First-principles data

With r²SCAN, we obtain for the (10-10) facet of DyMn6Sn6 (space group P6/mmm) (2 Sn termination above 4 Mn) a WF of 4.4 eV.
Calculations on the (110) facet of CaB4 (space group P4/mbm) (Ca2B2 termination above B) with r²SCAN yield a WF of 3.1 eV.
Calculations on the (111) facet of Ru2CrSn (space group Fm-3m) (a half layer of Ru termination above Sn) with r²SCAN yield a WF of 4.2 eV.
With r²SCAN, we obtain for the (100) facet of Zr4CuP (space group P4/mcc) (Zr termination above Zr and P) a WF of 3.4 eV.
Calculations on the (110) facet of Pt3In7 (space group Im-3m) (a half layer of In termination above Pt) with r²SCAN yield a WF of 4.1 eV.
With r²SCAN, we obtain for the (100) facet of BaNb4O6 (space group P4/mmm) (Nb3O3 termination above BaNbO3) a WF of 3.3 eV.
With r²SCAN, we obtain for the (10-11) surface of TaWIr6 (space group P-6m2) (ending in WIr over 2 Ir) a WF of 4.8 eV.
With r²SCAN, we obtain for the (011) facet of Y6Co2Zn (space group Immm) (Zn termination above Y) a WF of 3.1 eV.
Calculations on the (100) facet of Ag4CuF5 (space group I4/m) (F termination above Ag) with r²SCAN yield a WF of 6.2 eV.
With r²SCAN, we obtain for the (101) facet of MnFeAl2 (space group I4/mmm) (Al termination above Fe) a WF of 4.5 eV.
With r²SCAN, we obtain for the (101) facet of Ta4Fe4Si7 (space group I4/mmm) (Ta2Si2 termination above 2 Fe) a WF of 4.2 eV.
Calculations on the (11-2) facet of Ni2Pt (space group C2/m) (Ni2Pt termination above Ni2Pt) with r²SCAN yield a WF of 5.0 eV.
With r²SCAN, we obtain for the (100) facet of RuPdAl2 (space group P4/mmm) (RuPd termination above 2 Al) a WF of 4.3 eV.
Calculations on the (10-11) facet of MnNb3S6 (space group P6_322) (Nb termination above S, S, Nb, S, S, Nb, S, S, Nb, S and Mn) with r²SCAN yield a WF of 4.6 eV.
Calculations on the (110) surface of PuRh2 (space group Fd-3m) (ending in half a plane of Rh over PuRh, Rh, PuRh, Rh, PuRh, Rh and PuRh) with r²SCAN yield a WF of 3.8 eV.
With r²SCAN, we obtain for the (100) facet of ScHf2Fe3 (space group P4/mmm) (ScHf2 termination above 3 Fe) a WF of 3.9 eV.